Calculated properties

Compound	Space group	System	Functional	Remark	Result
AuCuNi$_{2}$Sn$_{4}$	#164	(10$\bar{1}$0) facet, 7.0 Å thin film	GAM	doubtful: it includes the strain energy of another functional's geometry	specific surface energy 0.7 J/m^2
AlCuMnPt	#216	-	DFT-HSE06	-	near-Fermi-level density of states (DOS, window half-width ≈ 0.2 eV) 0.282 states/eV per atom; spin polarisation near the Fermi level -13.21 %; maximum spin magnetic moment on a single atom 4.182 Bohr magnetons